First-principles data

Task: estimate the PET-OMat-S (machine-learned potential) result for Al1 In1 La2 Se4 [Pm, monoclinic].
Answer: mixing energy relative to LaInSe₂ and LaAlSe₂ in the Pmc21 structure 10.02 meV atom⁻¹

Q: What does PET-OMat-S (machine-learned potential) give for Al4 Co5 In1 [P4/mmm, tetragonal]?
A: The bulk modulus is 163 GPa.

Q: What does HSE12 give for a neutral strontium-on-calcium antisite defect (next to 3 Ca, 1 Sr and 12 Zn) in Ca3 Sr1 Zn8 [P3m1, trigonal] (36-atom simulation cell)?
A: The N(E) within ~0.4 eV of EF is 0.350 states/eV per atom.

Q: What does DFT-r2SCAN give for HfW2TiO8 [Cmm2]?
A: The E_f is -2.73 eV per atom.

Task: estimate the DFT-r2SCAN result for Au2 Ca2 Ga2 Mg3 Zn1 [C2, monoclinic].
Answer: E_f -0.50 eV per atom

Q: What does AM05 give for a substitutional lead impurity at the aluminum site (next to 6 Al, 2 Cu and 6 Ru) in Al6 Cu1 Ru5 [C2/m, monoclinic] (substitution level 1/12)?
A: The N(E) within ~0.4 eV of EF is 0.519 states/eV per atom.

Task: estimate the HISS result for Cd2 Ge1 Se4(101) surface [I4̄2m, tetragonal] (5.2 Å thick film).
Answer: calculated minimum direct band gap 3.460 eV

Q: What does DFT-PBEsol give for a substitutional tin impurity at the copper site in chalcopyrite copper gallium telluride [I4̄2d, tetragonal] (substitution level 1/8)?
A: The substitution energy is 1.70 eV.

Q: What does DFT-r2SCAN give for S3 Sc2 Y1(112̄0) surface [P3̄m1, trigonal] (5.6 Å thick film)?
A: The mean nearest-neighbour distance is 2.562 Å, the z_max − z_min of the slab's atomic positions is 3.909 Å and the minimum interatomic distance is 2.448 Å.

Q: What does vdW-DF3-opt2 give for the (11-20) surface of WB2 [R-3m] (9.0 Å film)?
A: The WF is 5.21 eV.

Task: estimate the PET-OMat-S (machine-learned potential) result for Co5 Fe3 Sn1 Ta3 [Cm, monoclinic].
Answer: volume 13.1 Å³/atom

Task: estimate the DFT-r2SCAN result for a (100)-oriented film of Ga2 Pt2 Zn1 (roughly 14 angstroms thick, using the ordered phase's crystallographic axes, outermost gallium atoms replaced by aluminum).
Answer: calculated band gap Eg 0.00 eV

Task: estimate the optB88-vdW result for the neutral hafnium vacancy in Hf2 Pd9 Zr1 [P4/mmm, tetragonal] (24-atom simulation cell) (remark: doubtful: the average over energy may be far from the value at the Fermi level itself, and can even change the other way).
Answer: N(E) within ~0.4 eV of EF 0.488 states/eV per atom

Q: What does OFR2 give for Mo3 W5 [P4/mmm, tetragonal]?
A: The N(E) within ~0.4 eV of EF is 0.537 states/eV per atom.

Q: What does DFT-HSE06 give for Ga2 Ge2 O7(010) surface [C2/m, monoclinic] (8.5 Å thick film)?
A: The calculated band gap Eg is 4.64 eV.

Task: estimate the DFT-PBEsol result for the neutral selenium vacancy in a sheet of Ca1 Mg1 P2 Se6 (30-atom cell, chemical potentials of the pure elements).
Answer: formation enthalpy 1.01 eV

Q: What does r2SCAN+D3(BJ)-ATM give for a nanosheet of Ag1 P2 Sc1 Se6 [P3̄1c, trigonal] (4 monolayers)?
A: The calculated band gap Eg is 1.81 eV.

Task: estimate the DFT-PBEsol result for Rh2 Sn1 [Pnma, orthorhombic].
Answer: E_f -0.38 eV per atom

Q: What does DFT-r2SCAN give for Nb1 P2 Ta1(010) surface [Pc, monoclinic] (4.7 Å thick film) (remark: doubtful)?
A: The WF is 4.59 eV.

Q: What does DFT (LDA) give for O substituting for N (next to 3 Mg and 3 Mo) in MgZnMo2N4 [P-3m1] (1 in 16) (remark: doubtful: it includes the strain energy of another functional's geometry)?
A: The substitution energy is -0.81 eV.

Q: What does DFT-r2SCAN give for SrTiO3 [R3m]?
A: The CBM effective mass is 0.71 m_e.
As measured, SrTiO3 (Pm-3m) has an electron mass of 1.3 m_e (density-of-states, degenerate n-type, Schottky barrier tunnelling).

Q: What does DFT-r2SCAN give for the neutral palladium vacancy in Ba2 P1 Pd6 Si1 [R3̄m, rhombohedral] (30-atom simulation cell)?
A: The average displacement of first-nearest-neighbor atoms away from the defect site is 0.091 Å and the displacement d_max of the most displaced host atom is 0.252 Å.

Q: What does r2SCAN+rVV10 give for a neutral molybdenum-on-tellurium antisite defect (site 3 of 4) in Mo3 Te8 V1 [Imm2, orthorhombic] (24-atom simulation cell)?
A: The N(E) within ~0.4 eV of EF is 0.388 states/eV per atom, the spin polarization ratio near the Fermi energy is -3.16 %, the net spin magnetisation per cell is 2.419 Bohr magnetons and the maximum spin magnetic moment on a single atom is 1.406 Bohr magnetons.

Task: estimate the DFT-PBEsol result for the (001) surface of VFe2Pd6 [Fmmm] (11.5 Å film) (remark: doubtful).
Answer: N(E) within ~0.2 eV of EF 0.903 states/eV per atom, spin polarization ratio near the Fermi energy -51.61 % and maximum spin magnetic moment on a single atom 3.049 Bohr magnetons

Task: estimate the DFT-PBEsol result for the neutral yttrium vacancy (8-fold site) in Ca1 Mg5 Y4 [P4/mmm, tetragonal] (40-atom simulation cell).
Answer: N(E) within ~0.4 eV of EF 1.023 states/eV per atom

Task: estimate the PET-OMat-S (machine-learned potential) result for the neutral strontium vacancy in Ir1 Si1 Sr1 [P4/nmm, tetragonal] (24-atom cell, chemical potentials of the pure elements).
Answer: formation enthalpy 1.78 eV

Task: estimate the SevenNet-l3i5 (machine-learned potential) result for Ca1 Rb2 Se4 Zn2(010) surface [C2/m, monoclinic] (6.2 Å thick film).
Answer: specific surface energy 0.42 J/m2

Task: estimate the DFT-r2SCAN result for Ga15NiSb16 [I-43m] (remark: doubtful: the moment doesn't fit the electron count, so bands are partly filled on this k-mesh).
Answer: maximum spin magnetic moment on a single atom 0.899 Bohr magnetons

Q: What does DFT-r2SCAN give for the neutral titanium vacancy in C1 Hf1 N1 Ti1 [P4/mmm, tetragonal] (32-atom simulation cell)?
A: The average displacement of first-nearest-neighbor atoms away from the defect site is 0.120 Å and the displacement d_max of the most displaced host atom is 0.153 Å.

Task: estimate the DFT-HSE06 result for Ti3WNi2 [P4/mmm].
Answer: N(E) within ~0.2 eV of EF 0.703 states/eV per atom

Q: What does DFT (LDA) give for Ni substituting for In in rock-salt InAs [Fm-3m] (1 in 16)?
A: The N(E) within ~0.4 eV of EF is 0.514 states/eV per atom.

Q: What does PBE0-1/3 give for gallium(III) telluride [Cm, monoclinic] (remark: doubtful)?
A: The calculated max. energy gap near EF is 2.241 eV and the calculated energy of the lowest unoccupied state relative to the highest occupied state is 2.241 eV.
Experimentally, Ga2Te3 (sphalerite type, F-43m) has a band gap of 1.1 eV.